First-principles data

1. ScI3, Ti substituting for Sc in a sheet, 1 in 8: AM05 ionisation energy 4.54 eV
2. Sr₂SnS₃(110) (C2/c), 10.8 Å slab: HSE06 ionisation energy 4.39 eV
3. HfWTi₂O₈, film, in (100) orientation,, ~10 Å slab cut parallel to {100} of the tetragonal parent structure, with S occupying the outermost O sites: HSE06 ionisation energy 6.17 eV
4. Ge₂Sb₄STe₇ (Pm), 2D sheet, 1 ML: PBEsol (remark: doubtful) ionisation energy 5.38 eV
5. La₂SnSe₅(100) (Pbam), 4.0 Å slab: HISS+SOC (remark: doubtful: this k-mesh is coarse for a metal) ionisation energy 6.67 eV
6. Sc₂BiSbTe₆ (Pm), 2D sheet, 1 ML: LDA (remark: doubtful) ionisation energy 5.98 eV
7. MgZnS₂(112̄0) (P3m1), 5.8 Å slab: mBEEF ionisation energy 6.68 eV
8. Pb₃Sn₂S₂Te₃(010) (Cm), 8.7 Å slab: rev-vdW-DF2 ionisation energy 4.73 eV